formula  space group  functional  result
tetragonal BeAu2SiSe4  I-4  DFT-HSE06  theoretical minimum direct band gap 1.32 eV
Re2C  P63/mmc  r2SCAN, with independent particles  extinction coefficient k of the film at 365 nm 2.46; n_film(365 nm) 4.24
rhombohedral Ca3Al2C2O2  R-3m  DFT-HSE06  ΔH_f -1.48 eV per atom
orthorhombic CaHf2N3  Pnma  DFT-r2SCAN  ΔH_f -1.78 eV per atom